DFT results

PBEsol ΔSCF on r²SCAN+rVV10 geometries run on bare Cu(111), surface Cu atom (bonded to 9 Cu, and to Cl of the adsorbate; level with the adsorbate-free surface's top heavy atom; one of 6 alike) beside reacted SO2Cl2 (split into O2S (on Cu) and 2 × Cl (on Cu)), coverage 1.14 per nm² (remark: its lab check passed, but had no case like this; other products may be lower) finished: Cu 2p3/2 XPS peak position on a Fermi-referenced binding-energy scale calibrated with one measured line = 932.58 eV, Cu 2p3/2 relative binding energy (substrate line set to zero) = -0.23 eV